Computed values

With HSE, we obtain for Ti3Ir2Sn3 [P-62m] a N(E) within ~0.4 eV of EF of 0.562 states/eV per atom.

With r²SCAN, we obtain for a (001) film of Ti3Ni (about 8 Å thick) a N(E) within ~0.2 eV of EF of 1.355 states/eV per atom.

Calculations on Pd substituting for In (6-fold site) in Pt2In3 [P-3m1] (1 in 18) with GGA-PBEsol yield an a-axis lattice constant of 4.535 angstrom, a lattice constant c of 5.500 angstrom, a ⟨dNN⟩ (dopant site, 6-fold coordination) of 2.836 angstrom and a volume change per atom of -0.706 %.

With r²SCAN, we obtain for the (100) surface of Rh5Ge3 [Pbam] (film 8.1 angstroms in thickness) a N(E) within ~0.2 eV of EF of 0.721 states/eV per atom.